Computed values

According to r2SCAN+rVV10, the etch step *Ta + *OH + HF(g) → *Ta-F + H2O(g) (HF turning OH into H2O) on amorphous Ta₂O₅ slab terminated with OH at an areal density of 4.7 nm⁻² (at a site with one Ta that starts bonded to O at 1.90, O at 1.90, O at 1.90, O at 2.04, O at 2.09 and O at 2.10 Å, 1.27 nm² cell) (remark: one patch of a glass that a learned potential made; the saddle covers only a later part of the step; the surface is metastable, as it has a lower form) has a Ta-F distance at the transition state (a bond that the reaction forms) of 2.62 Å, a O-H distance at the transition state (a bond that the reaction forms) of 1.20 Å, a F-H distance at the transition state (a bond that the reaction breaks) of 1.12 Å and a O-Ta distance at the transition state (a bond that the reaction breaks) of 2.08 Å.